First-principles data

* FeCo2Pd5 [Pm]: LAK density of states within about 0.4 eV of the Fermi level 0.654 states/eV per atom, spin polarisation near the Fermi level -64.47 %, largest spin moment on one atom 3.331 μB
* MgZrInC [P-6m2]: DFT (PBEsol) density of states within about 0.4 eV of the Fermi level 0.293 states/eV per atom
* C15 NbCo2 [Fd-3m], neutral cobalt vacancy, 24 atoms per supercell: DFT (PBE) density of states within about 0.4 eV of the Fermi level 1.609 states/eV per atom, spin polarisation near the Fermi level -0.84 %
* Pt5HgP [P4/mmm], substitutional gold impurity at the platinum site (12-fold site), 1/20 substitution: DFT (r2SCAN) density of states within about 0.4 eV of the Fermi level 0.373 states/eV per atom
* NiCu [Pm-3m], substitutional germanium impurity at the copper site, Ge doping level: 25%: DFT (r2SCAN) density of states within about 0.4 eV of the Fermi level 0.570 states/eV per atom
* Sn2GeS2Se3Te, sheet: PBE+D3(BJ) (remark: doubtful) density of states within about 0.4 eV of the Fermi level 0.183 states/eV per atom
* HfZr2TiSi4 [Pm], substitutional niobium impurity at the zirconium site (site 1 of 2), Nb doping level: 12.5%: DFT (PBEsol) density of states within about 0.4 eV of the Fermi level 0.355 states/eV per atom
* Pb3C2Ge [P3m1], neutral lead vacancy (next to 3 C), 24 atoms per supercell: DFT (PBE) density of states within about 0.4 eV of the Fermi level 0.389 states/eV per atom